DFT results

When a neutral Ba vacancy (3-fold site) in Ba3Sc2Bi4 (space group C2/m) (27-atom cell, from the pure elements) is calculated with PBEsol (remark: doubtful), the energy of formation is 3.42 eV.
We ran BEEF-vdW on the (11-20) surface of V2RhC (space group R3m) (8.5 Å film) and found that its density of states N(E) averaged over approximately E_F ± 0.2 eV is 0.921 states/eV per atom.